Simulation summary

HSE06 predicts that iridium at the aluminum position in α-Al2O3 (space group R-3c, rhombohedral) (charge +1, spin 1/2, about C3 symmetry, nucleus: O with 4 Al at 1.85 to 1.97 Å, 4.38 Å from the atom with the most spin, mean of 3 alike) has a ¹⁷O HFC principal value A_ii (lowest in magnitude) of -0.88 MHz, an intermediate-magnitude principal value of the ¹⁷O hyperfine tensor of -0.90 MHz, a principal component of A(¹⁷O) with the largest absolute value of -2.53 MHz and a core contribution to the ¹⁷O Fermi contact term of 0.32 MHz.